Mn₄P₂S in R-3m, No. 166 | r2SCAN+rVV10 | largest atom-resolved magnetic moment: 4.22 μ_B | magnetic polarization J: 0.00 T | energy change from FM to the most stable non-FM ordering: -226.5 meV per magnetic atom
F₆KMoV in F-43m, No. 216 | HSE | computed direct band gap: 3.72 eV | density ρ: 3.56 g/cm^3
AuCr in P4/mmm, No. 123 | GGA-PBE | V/N: 16.1 Å³ per atom
Ho₅Tl₃ in I4/mcm, No. 140 | GGA-PBE | V/N: 28.2 Å³ per atom